Within DFT (PBE), YAlO3 in C2/m is found to have a mean distance from the Y site to its 4 nearest neighbours of 2.225 Å.
Within DFT (PBEsol), Ni2MnGa in No. 225 is found to have a lowest optical phonon at the zone centre (negative if imaginary) of 169.6 cm⁻¹.
Within DFT (LDA), MgMn2S4 in Fd-3m is found to have a net moment of 0.6 μB/atom.
Within DFT (r2SCAN), ordered Ge0.375Si0.625 in No. 8 (uniaxial strain ε = +1.5% along [100]) is found to have a computed smallest direct gap of 0.988 eV.